PBE run on V₂WMoTe₈ (P6̄m2, No. 187) finished: magnetization M = 0.15 Bohr magnetons per atom
PBE run on MnAs₂O₆ (P3̄1m, No. 162) finished: magnetization M = 0.56 Bohr magnetons per atom
PBE+U run on Li₅Cr₄MnO₁₀ (R3̄m, No. 166) finished: magnetization M = 0.80 Bohr magnetons per atom
PBE run on Ir₃Co₅Si₈ (Cm, No. 8) finished: magnetization M = 0.03 Bohr magnetons per atom
PBE+D3(BJ) run on Mo3ReS8 (P-6m2), +1% biaxial strain in the (0001) plane finished: magnetization M = 0.04 Bohr magnetons per atom
PBE+U run on Sr₃LaV₂O₉ (P6₃/mmc, No. 194) finished: magnetization M = 0.07 Bohr magnetons per atom
PBEsol+U run on rhombohedral iron trifluoride (R3̄c, No. 167), [112̄0]–[11̄00] shear strain: +3.38% finished: magnetization M = 0.00 Bohr magnetons per atom
PW91 run on Mn₂IrPd (C2/m, No. 12) finished: magnetization M = 0.00 Bohr magnetons per atom